Simulation summary

At the PBEsol level, ordered Mg$_{0.75}$Hg$_{0.25}$Se [P-43m, No. 215] (+2.4% biaxial strain parallel to (111)) shows a frequency of the lowest Γ-point optical mode (negative values denote imaginary frequencies) of 40.98 cm-1, a mean κ$_{lat}$ (T = 300 K) of 3.269 W m⁻¹ K⁻¹, a phonon thermal conductivity κ$_{ph}$ in the plane normal to c at room temperature of 3.295 W m⁻¹ K⁻¹, a c-axis component of the lattice thermal conductivity tensor at room temperature of 3.219 W m⁻¹ K⁻¹ and an isotopically pure lattice thermal conductivity κ$_{pure}$ at room temperature, averaged over x, y and z of 3.350 W m⁻¹ K⁻¹.

At the r2SCAN level, Zn$_2$NiCu [P4/mmm, No. 123] shows a frequency of the lowest Γ-point optical mode (negative values denote imaginary frequencies) of 135.1 cm-1, a 300 K lattice-scattering resistivity in the basal plane of 6.021 uOhm cm, a c-axis ρ$_e$-ph at room temperature of 5.374 uOhm cm, an electron-phonon coupling parameter of 0.250 and an electron mean free path (EMFP) at room temperature of 13.28 nm.

At the PET-MAD-S 1.6+D3(BJ) (machine-learned potential) level, ordered FrCs$_{1.5}$Na$_{0.5}$H$_3$ [Cm, No. 8] shows a frequency of the lowest Γ-point optical mode (negative values denote imaginary frequencies) of -98.82 cm-1.

According to rVV10, F [Fmmm] has a frequency of the lowest Γ-point optical mode (negative values denote imaginary frequencies) of -45.29 cm-1.

At the PBEsol level, spinel Ge$_2$SiN$_4$ (+2% biaxial strain parallel to (111)) shows a frequency of the lowest Γ-point optical mode (negative values denote imaginary frequencies) of 135.5 cm-1, a mean κ$_{lat}$ (T = 300 K) of 34.67 W m⁻¹ K⁻¹, a phonon thermal conductivity κ$_{ph}$ in the plane normal to c at room temperature of 33.62 W m⁻¹ K⁻¹, a c-axis component of the lattice thermal conductivity tensor at room temperature of 36.77 W m⁻¹ K⁻¹ and an isotopically pure lattice thermal conductivity κ$_{pure}$ at room temperature, averaged over x, y and z of 36.38 W m⁻¹ K⁻¹.

At the PET-OMAD-S (machine-learned potential) level, Al$_5$InAs$_3$P$_3$ [P3m1, No. 156] shows a frequency of the lowest Γ-point optical mode (negative values denote imaginary frequencies) of 35.38 cm-1.

At the PBEsol level, ordered InP$_{0.4}$As$_{0.6}$ [I-4m2, No. 119] shows a frequency of the lowest Γ-point optical mode (negative values denote imaginary frequencies) of 43.20 cm-1, a mean κ$_{lat}$ (T = 300 K) of 19.43 W m⁻¹ K⁻¹, a phonon thermal conductivity κ$_{ph}$ in the plane normal to c at room temperature of 21.95 W m⁻¹ K⁻¹ and an isotopically pure lattice thermal conductivity κ$_{pure}$ at room temperature, averaged over x, y and z of 19.46 W m⁻¹ K⁻¹.

At the PET-OMAD-S (machine-learned potential) level, InAgZnCa [F-43m, No. 216] shows a frequency of the lowest Γ-point optical mode (negative values denote imaginary frequencies) of 90.25 cm-1.

At the PET-OMat-S (machine-learned potential) level, Pt$_2$Nb [I4/mmm, No. 139] shows a frequency of the lowest Γ-point optical mode (negative values denote imaginary frequencies) of 103.6 cm-1.

According to r2SCAN, Hf2ZrTa3Mn6 [Cmmm] has a frequency of the lowest Γ-point optical mode (negative values denote imaginary frequencies) of 89.25 cm-1.

According to r2SCAN, Sn2HfSiO8 [Imm2] has a frequency of the lowest Γ-point optical mode (negative values denote imaginary frequencies) of 71.16 cm-1, a mean κ$_{lat}$ (T = 300 K) of 13.19 W m⁻¹ K⁻¹ and an isotopically pure lattice thermal conductivity κ$_{pure}$ at room temperature, averaged over x, y and z of 13.40 W m⁻¹ K⁻¹.

At the r2SCAN level, alpha-B [R-3m, No. 166] (-1.2% biaxial strain parallel to (0001)) shows a frequency of the lowest Γ-point optical mode (negative values denote imaginary frequencies) of 490.0 cm-1, a mean clamped-ion dielectric constant of 9.063 and a zero-frequency electronic refractive index (directional average) of 3.010. In the lab, unstrained B (beta-rhombohedral, R-3m) shows an electronic permittivity of 8.4 (polycrystal, short-wavelength side of the 21 um absorption band). In the lab, unstrained B (phase not stated) shows a refractive index of 3.4.

At the GAM level, RuTa$_2$ [P4/mmm, No. 123] shows a frequency of the lowest Γ-point optical mode (negative values denote imaginary frequencies) of 90.65 cm-1.

According to PET-OMat-S (machine-learned potential), Al$_3$NiTi$_2$ [P3m1, No. 156] (lattice parameters set to Ti$_2$AgAl$_3$ values) has a frequency of the lowest Γ-point optical mode (negative values denote imaginary frequencies) of 42.54 cm-1.

At the r2SCAN level, TiNiPd2 [P4/mmm] (at 3 GPa) shows a frequency of the lowest Γ-point optical mode (negative values denote imaginary frequencies) of 134.2 cm-1.

According to PBEsol, ZrAu4Ag [C2/m] has a frequency of the lowest Γ-point optical mode (negative values denote imaginary frequencies) of 19.78 cm-1.